Crystal	Symmetry	Case	Theory	Remark	Result
α-cristobalite SiO2(101) with 4.9 single silanols per nm²	-	band of the skeletal bend at CH bonded to two C and Hf (mixed with the bend of CH bonded to two C and Hf; skeletal bend at Hf bonded to 10 C, Cl and O; the higher in wavenumber of 2 such; 4 modes per cell) at the reacting site before the step O-Hf(C5H5)2Cl* + H2O → O-Hf(C5H5)2(OH)* + HCl (earlier: HfCp2Cl2 binds at O-H and loses Cl as HCl), 1.6 nm² cell	DFT (PBEsol)	such values missed their lab check in r2SCAN+rVV10	mean harmonic wavenumber weighted by IR intensity 828 cm^-1
Al8SbAs7	F-43m	interstitial Zn, an ordered alloy	DD-RSH-CAM	-	nearest-neighbour Zn–As distance, charge state +2 2.51 angstrom; nearest-neighbour Zn–Al distance, charge state +1 2.62 angstrom; nearest-neighbour Zn–Al distance, charge state 0 2.60 angstrom
F adsorbed on clean HfN(100), coverage 9.8 nm⁻²	-	removal of one surface atom as HfF4(g), 0.81 nm² surface cell	rev-vdW-DF2//r2SCAN+rVV10	not checked against measurements; a rebuilt layer, which a real surface needn't reach; an upper bound; r2SCAN+rVV10's magnetism here may be an artefact	energy cost of removal at the easiest site found, with any ligands abstracted from the surface 3.70 eV
gas-phase reaction [Ca(NH2)2]2 → 2 Ca(NH2)2	-	-	a collision-limit estimate on CCSD(T)//PBE0-D3(BJ)	not checked against measurements	maximum possible log10 k∞ at 200 °C, k∞ in s⁻¹ -15.6; maximum possible log10 k∞ at 300 °C, k∞ in s⁻¹ -9.6; maximum possible log10 k∞ at 400 °C, k∞ in s⁻¹ -5.4